First-principles data

rev-vdW-DF2 gives a bilayer of BiTeBr (Te-Bi-Br from the bottom) on BiTeBr (Br-Bi-Te from the bottom) midway between AcB CaB and AcB AbC stacking (sites lettered from the bottom, anions in capitals) (remark: not checked against measurements; sensitive to the choice of valence shells) an energy relative to AcB CaB stacking of 26.43 meV per unit cell and a vertical distance between the nearest atomic planes of adjacent layers of 3.287 Å.